[LDA on r²SCAN+rVV10 geometries] HfO2(001) thin-film capacitor (monoclinic P21/c phase, Rh(110) electrodes, short-circuited), single-domain abrupt model, 8 cation planes, clamped to the polar phase's lattice, twofold axis a along the polar phase's long axis, fcc Rh strained to the film (remark: not checked against measurements): energy measured from that of the same MIM capacitor with a polar film = -38 meV per formula unit, part of the energy relative to the polar capacitor that comes from the two interfaces and the field = 0.07 J m-2